Compound  Case  Theory  Remark  Result
OsCp2 adsorbed on α-cristobalite SiO2(101) with 4.9 single silanols per nm²  molecularly adsorbed at 0.61 per nm²  ωB97M-V//r²SCAN+rVV10  the same calculation in r2SCAN+rVV10 missed its lab check  adsorption energy (negative if bound) -0.89 eV
reduced-density amorphous InGaZnO₄ (ρ = 5.24 g cm⁻³)  In atom (bonded to 6 O at 2.11 to 2.40 Å), melt-quench model no. 1, without defects  DFT (r2SCAN)  such values missed their lab check, which had only other elements; a learned potential made the glass; the sign means little, as η is near 1  quadrupole coupling C_Q of ¹¹⁵In -106 MHz; field-gradient asymmetry η 0.91
oxygen–chlorine neutral-atom pair in isolation  lowest electronic state found, unrestricted calculation  scalar-relativistic r²SCAN  -  net number of unpaired spins (0.8 Å apart) 1; net number of unpaired spins (0.9 Å apart) 1; net number of unpaired spins (1 Å apart) 1; net number of unpaired spins (1.1 Å apart) 1; net number of unpaired spins (1.2 Å apart) 1; net number of unpaired spins (1.3 Å apart) 1
the reaction CF3CHO* → CF3CO* + H* on Ru(0001)  -  rev-vdW-DF2  not checked against measurements  reaction energy (each species adsorbed separately) -0.34 eV